DFT results

* WMnP (space group Pnma): r²SCAN states at the Fermi level 0.42 per eV per atom
* Ti₈CO₃ (space group C2/m): r²SCAN colour CIELAB (L*) 75, colour CIELAB (a*) 0.00, colour CIELAB (b*) 4, colour CIELAB (C*) 4
* Ti₃GaC (space group Pmmn): r²SCAN electrons per atom (filled shells, C 2p) 3.4, band centre from the Fermi level (filled shells, C 2p) -3.46 eV
* Rb2LiGaBi2 (space group Ibam): r2SCAN+rVV10 volume 34 Å³ per atom
* KH₂SCl (space group Pmma): r2SCAN+rVV10 band centre from the valence band top (filled shells, Cl 3p) -0.97 eV
* SnAt2 (space group P63mc): r2SCAN+rVV10 energy above hull 0.0 meV/atom, density 6.96 g/cm³, formation energy with spin-orbit coupling -0.280 eV/atom
* TiPd₁₂Sb₃ (space group P4/mmm): r²SCAN interband ε2 (3 eV) 15, interband ε2 (5 eV) 7.4
* YHfCo₂ (space group P4/mmm): r²SCAN resistivity times mean free path along worst axis 13.9 ×10⁻¹⁶ Ω m², spin polarisation of current 45 %
* Cu₁₁Mn₁₃O₃₂ (space group C2/m): HSE calculated band gap 0.0 eV
* U4Ru7As6 (space group Im-3m): r²SCAN electrons per atom (filled shells, U 6d) 2.8, electrons per atom (filled shells, U 5f) 2.9, band centre from the Fermi level (filled shells, U 5f) -0.92 eV, electrons per atom (filled shells, Ru 4d) 7.2, band centre from the Fermi level (filled shells, Ru 4d) -2.71 eV, electrons per atom (filled shells, As 4s) 1.4
* Cs₃Ce₂AgS₆ (space group C2/m): r2SCAN + spin-orbit coupling valence spin splitting 0.00 meV, valence spin splitting coefficient α 0.00 eV Å, conduction spin splitting 0.00 meV, conduction spin splitting coefficient α 0.00 eV Å
* Rb₂ScPu₃O₁₂ (space group C2): r²SCAN net moment 0.3 μB per atom
* Na₉GdSi₄S₁₂ (space group C2): r²SCAN energy of formation -1.3 eV per atom
* PdBiSb (space group P213): HSE calculated band gap 0.0 eV
* MnPd₉Pt₂ (space group P4/mmm): r²SCAN states at the Fermi level 1.12 per eV per atom
* Mg2ZrN2 (space group P-3m1): r2SCAN+rVV10 states at the Fermi level 0.24 per eV per atom
* La₂NiRh₄P₃ (space group P-4m2): r²SCAN mean Bader charge (La) 1.59 e, mean Bader charge (Ni) 0.02 e, mean Bader charge (Rh) -0.43 e, mean Bader charge (P) -0.50 e
* LaRhIrSi₂ (space group I-4m2): r²SCAN bulk modulus 143 GPa
* Ti₆PdPt (space group Pm-3): r²SCAN mean Bader basin volume (Ti) 12.5 Å³, mean Bader basin volume (Pd) 25.4 Å³, mean Bader basin volume (Pt) 27.9 Å³
* Sc₃Ni₄Si₄ (space group Immm): r²SCAN energy of formation -0.9 eV per atom
* Sc₅InGe₂ (space group I4/mcm): r²SCAN colour CIELAB (L*) 70, colour CIELAB (a*) 7, colour CIELAB (b*) -2, colour CIELAB (C*) 7
* CuGaAl₂ (space group Cmcm): r²SCAN interband ε2 (3 eV) 12, interband ε2 (5 eV) 3.9
* CaScPt2Ga2 (space group P-3m1): r²SCAN electrons per atom (filled shells, Sc 3d) 1.8, band centre from the Fermi level (filled shells, Sc 3d) -2.53 eV, electrons per atom (filled shells, Pt 5d) 9.0, band centre from the Fermi level (filled shells, Pt 5d) -3.41 eV, electrons per atom (filled shells, Ga 4s) 1.4, band centre from the Fermi level (filled shells, Ga 4s) -6.54 eV
* Ti3Nb2Mo3 (space group Immm): r²SCAN interband ε2 (0.5 eV) 123, interband ε2 (0.75 eV) 66, interband ε2 (1 eV) 39, interband ε2 (1.25 eV) 30, interband ε2 (1.5 eV) 27, interband ε2 (2 eV) 27
* Cd₂V₂O₇ (space group P-1): r2SCAN shifted to the HSE06 gap refractive index at 589 nm (at 16° from c) 2.13, refractive index at 589 nm (nearly perpendicular to the bc plane) 2.23, refractive index at 589 nm (at 9° from b) 2.25
* ordered CaIn₀.₅Ga₀.₅F₄ (space group P2/m): r2SCAN shifted to the HSE06 gap onset of direct absorption at 1 per μm 3.77 eV, calculated onset above band gap 0.38 eV, onset of direct absorption at 10 per μm 3.81 eV, direct absorption at 589 nm 0.00 per μm, efficiency of an ideal solar cell 0.5 μm thick by direct absorption 0.3 %
* CsHgAl2Cl8 (space group R-3): r2SCAN+rVV10 energy of formation -1.7 eV per atom
* NdCu₄P₂ (space group Pnnm): r²SCAN absorption of a small sphere in water (400 to 700 nm) 14 μm²/μm³, absorption of a small sphere in water (700 to 1350 nm) 5.3 μm²/μm³
* NbMoB₃ (space group Cmcm): r²SCAN energy of formation -0.7 eV per atom
* TiV₂ (space group I4/mmm): r²SCAN interband ε2 (3 eV) 17, interband ε2 (5 eV) 8.4
* CaRhSn2 (space group Cmcm): r²SCAN colour CIELAB (L*) 72, colour CIELAB (a*) 0.00, colour CIELAB (b*) 0.00, colour CIELAB (C*) 1
* MnRhAu₂ (space group P4/mmm): r²SCAN largest spin moment within a sphere 4.25 μB